Mg-substituted wurtzite ZnO (33.3% cation-site substitution), (0001) film at 0% biaxial strain, one quasi-random Zn32Mg16O48 cell, uniform polarization reversal through the layered hexagonal structure by PBEsol (remark: the same calculation in r2SCAN+rVV10 missed its lab check; real films switch at far lower fields) => homogeneous-switching coercive field from the path's steepest slope, forward 23.0 MV/cm, Ec,int from the path's maximum slope, backward direction 23.1 MV/cm